At the DD-PBE0 on HSE06 geometries level, the O_N–Ti_Al center in w-AlN (charge 0, spin 1, about Cs symmetry, nucleus: Al with 4 N at 1.85 to 1.92 Å, 2.98 Å from the atom with the most spin, mean of 2 alike) shows a ²⁷Al nuclear quadrupole coupling constant (NQCC) of 1.94 MHz and an integrated spin magnetization in the atom's Voronoi volume of 0.013 electrons. At the DD-PBE0 on HSE06 geometries level, the N_O–N_O center in theta-Al2O3 (space group C2/m, no. 12) (charge -1, spin 1/2, on the O site with 3 Al at a mean 1.79 Å and the O site with 3 Al at a mean 1.79 Å, about C2h symmetry, nucleus: Al with 3 O at 1.77 to 1.80 Å and 1 N at 1.78 Å, 1.78 Å from the atom with the most spin, mean of 4 alike) (remark: this charge is never the stable one) shows a ²⁷Al nuclear quadrupole coupling constant (NQCC) of -8.67 MHz and an integrated spin magnetization in the atom's Voronoi volume of 0.002 electrons.